DFT results

| crystal | case | method | remark | energy of the transition state relative to the gas-phase reactant [eV] |
|---|---|---|---|---|
| MoO2F2* → MoOF2* + O* on Mo(110) precovered with 14.3 Al/nm² | slab area 1.12 × 10⁻¹⁴ cm² per cell | rev-vdW-DF2 | this method missed its lab check on clean surfaces' barriers | -2.86 |
| N2H4* → NH2NH* + H* on Ir(211) precovered with 12.8 F/nm² | slab area 1.09 × 10⁻¹⁴ cm² per cell | rev-vdW-DF2 | this method missed its lab check on clean surfaces' barriers; any barrier to entering the layer is left out | -1.91 |
| conversion of adsorbed CH3CH2OH to adsorbed CH3CH2O plus adsorbed hydrogen on Ru(0001) covered beforehand by 0.6 p-cymene per nm² | 1.59 nm² cell, cymene: p-cymene | optB88-vdW//rev-vdW-DF2 | the same calculation in rev-vdW-DF2 missed its lab check on clean surfaces' barriers; any barrier to entering the layer is left out | -0.25 |